Calculations on Rb<sub>2</sub>SnCl<sub>6</sub> in No. 225 with r2SCAN+rVV10 yield a constant-volume specific heat capacity at 298 K of 0.424 J/(g K).
Calculations on C<sub>10</sub>H<sub>24</sub>CdCl<sub>2</sub>N<sub>4</sub>S<sub>2</sub> in No. 2 with r2SCAN and r2SCAN+rVV10 yield a low-frequency dielectric constant of 4.8.
With DFT-r2SCAN, we obtain for AgCuCdSiTe4 in I-4 a constant-volume temperature coefficient of the bandgap at 300 K of -0.13 meV/K, a fixed-lattice el-ph contribution to ΔE<sub>g</sub>(ZPR) of -23 meV and a fixed-lattice el-ph ΔE<sub>g</sub>(300 K) including ZPR of -51 meV.
With DFT-r2SCAN, we obtain for Na<sub>2</sub>Ge<sub>2</sub>S<sub>5</sub> in No. 63 a first moment of the normalized sodium partial phonon density of states of 108 cm-1, a first moment of the normalized germanium partial phonon density of states of 210 cm-1 and a first moment of the normalized sulfur partial phonon density of states of 234 cm-1.
Calculations on AgInGeTe4 in I-4 with r2SCAN+rVV10 and r2SCAN yield an average longitudinal optical (LO) phonon energy of 17 meV.
Calculations on MgTiIrGa in No. 216 with DFT-r2SCAN (remark: signs depend on the cell's orientation) yield a piezoelectric stress constant (e<sub>14</sub>) of -0.60 C m⁻².
Calculations on Cd<sub>3</sub>SiO<sub>5</sub> in No. 129 with r2SCAN + SOC yield a thermoelectric power of the undoped crystal at 900 K of -649 μV K⁻¹.
Calculations on free holes in stannite-type Cu<sub>2</sub>HgGeS<sub>4</sub> with r2SCAN + SOC (remark: The undoped crystal's own electrons and holes change the coefficient by 10 μV/K or more up to 10¹⁹ per cm³ at 600 K and up to 10²⁰ at 900 K, and the second set's often at heavier doping and lower temperature too. Those values, of which some even have their sign reversed, hang on the gap, and on giving electrons and holes the same relaxation time. r2SCAN usually makes a gap too narrow. HSE06 gives these bands a gap of 1.09 eV) yield a thermopower S with 1e+18 carriers/cm³ at 600 K of -90 μV K⁻¹, a thermopower S with 1e+19 carriers/cm³ at 600 K of 408 μV K⁻¹, a thermopower S with 1e+20 carriers/cm³ at 600 K of 302 μV K⁻¹ and a thermopower S with 1e+21 carriers/cm³ at 600 K of 134 μV K⁻¹.
With r2SCAN+rVV10, we obtain for Ag<sub>2</sub>MgSnSe<sub>4</sub> in No. 82 a percentage lattice strain Δa/a at 1% volume dilatation of 0.31 and a relative change in cell parameter c (%) for a relative volume change of 1% of 0.39.
Calculations on Cd<sub>2</sub>Zn<sub>2</sub>Te<sub>3</sub>Se in No. 5 with HSE06 + SOC yield an intrinsic electrical conductivity divided by the relaxation time at 900 K of 0.00026 ×10¹⁸ per Ω m s.
With r2SCAN+U and HSE06, we obtain for Sr<sub>4</sub>MnF<sub>10</sub> in No. 87 a maximum polar LO phonon wavenumber of 402 cm-1.
Calculations on CaMg<sub>2</sub>TeO<sub>6</sub> in No. 146 (calculated at 600 K) with DFT-r2SCAN yield a κ<sub>ph</sub> ∥ a of 3.7 W/(m·K), a lattice thermal conductivity κ<sub>l</sub> in the b direction of 3.7 W/(m·K) and a κ<sub>L</sub> along c of 3.1 W/(m·K).